Simulation summary

compound & space group & system & functional & remark & result \\
\hline
lanthanum iridium tin antimonide (LaIr$_2$SnSb) & P4/nmm, #129 & - & DFT-LDA & doubtful: it includes the strain energy of another functional's geometry & energy of formation -0.7 eV/atom \\
Li3OsO4 & C2/m & (010) surface, 4.3 Å film & r2SCAN meta-GGA & not the ground state & work function 4.5 eV \\
CdHg4Se4Te & I-4m2 & - & SCAN+rVV10 & doubtful: it includes the strain energy of another functional's geometry & energy of formation -0.3 eV/atom \\
rubidium manganese oxide (RbMnO$_2$) & P$\bar{1}$, #2 & - & r2SCAN+rVV10 & not the ground state & energy of formation -2.0 eV/atom \\
CsPbInBrCl$_5$ & P1, #1 & - & HSE06 hybrid DFT & - & theoretical band gap 4.3 eV \\
Sr-Ca-Rh compound SrCa$_3$Rh & P$\bar{1}$, #2 & neutral calcium vacancy defect (v$_{\mathrm{Ca}}$) (10-fold site), 30 atoms per supercell & r2SCAN meta-GGA & - & largest shift of a host atom 0.599 Å \\
Cu6InO8 & I4/mmm & N substituting for O, 1 in 16 & HSE06 hybrid DFT & - & density of states within about 0.4 eV of the Fermi level 0.315 states/eV per atom \\
CuAsO2 & C2 & - & HLE16 & - & mean electronic relative permittivity 3.790; long-wavelength refractive index (mean over directions) 1.947 \\
Be$_2$Zn$_2$STe$_3$ & P$\bar{4}$m2, #115 & neutral tellurium vacancy defect (v$_{\mathrm{Te}}$) (next to 4 Zn), 32 atoms per supercell & B1WC & - & theoretical widest gap near the Fermi level 1.696 eV; theoretical gap between filled and empty levels 1.696 eV \\
calcium titanium oxide (Ca$_6$TiO$_8$) & Fm$\bar{3}$m, #225 & nitrogen atom occupying an oxygen lattice site (N$_{\mathrm{O}}$) (5-fold site), 6.25% N doping & B3LYP & doubtful: the run may have ended in a false, metastable or unconverged electronic or spin state & theoretical widest gap near the Fermi level 3.174 eV; theoretical gap between filled and empty levels 0.000 eV; largest spin moment on one atom 0.594 μB \\
yttrium zirconium oxide (Y$_4$Zr$_3$O$_{12}$) & P$\bar{1}$, #2 & vanadium atom occupying a zirconium lattice site (site 2 of 2), on 1 of 6 sublattice sites & r2SCAN+rVV10 & - & net spin moment of the cell 1 μB; largest spin moment on one atom 0.821 μB \\
TiGaAl & I41/amd & neutral Ti-on-Ga antisite, 24-atom cell, from the pure elements & DFT-LDA & doubtful: it includes the strain energy of another functional's geometry & defect formation energy 0.4 eV \\